formula; space group; case; functional; remark; result; lab value
In₄N₃BrCl₂; Cm, monoclinic; -; SCAN; -; calculated band gap 0.27 eV; -
rutile iridium(IV) oxide(100) slab; -; 11.4 Å slab; PBE; -; density of states within about 0.2 eV of the Fermi energy 0.831 states/eV per atom; -
Sc₂AlInO₆ (scandium aluminum indium oxide); R3, rhombohedral; -; PBEsol; doubtful: it includes the strain energy of another functional's geometry; enthalpy of formation -2.97 eV/atom; -
NaLiPt₄ intermetallic; F-43m, cubic; neutral platinum-on-lithium antisite, 24-site supercell, all Δμ = 0 relative to the elemental phases; PBE; -; defect formation enthalpy ΔH_f 2.69 eV; -
TaMoS₂Se₂; P-6m2, hexagonal; -; optB88-vdW; doubtful; density of states within about 0.4 eV of the Fermi energy 0.398 states/eV per atom; -
EuSnN₂ (europium tin nitride); P3m1, trigonal; (11-20)-oriented surface, 3.8 Å slab; PBE; -; net magnetization 1.63 μB/atom; -
silicon(IV) oxide (SiO₂); C222₁, orthorhombic; (110)-oriented surface, 13.2 Å slab; PBEsol; -; ionization energy 6.33 eV; SiO2 (amorphous): ionisation energy 9.4 eV
tantalum monophosphide (TaP); P-6m2, hexagonal; -; WC; doubtful: it includes the strain energy of another functional's geometry; enthalpy of formation -1.00 eV/atom; -